Simulation summary

| Formula | Symmetry | Case | Theory | Result |
|---|---|---|---|---|
| Ba2O6SnTi | R-3m, no. 166 | in the Pb2SnTiO6 lattice | MS2 | calculated band gap 3.20 eV |
| WMoS3Se | P3m1 | -1.5% biaxial strain in the (0001) plane | PBE+D3(BJ) | out-of-plane strain normal to (0001) 0.520 % |